Calculated properties

Compound  Space group  Theory  Result
LiGe2(AsO4)3  R-3c, rhombohedral  r2SCAN+rVV10  average volume per atom 12.4 Å³/atom
CsLa3Al2Si2Te2  R-3m, rhombohedral  r2SCAN+rVV10  magnetic moment per atom 0.00 μB/atom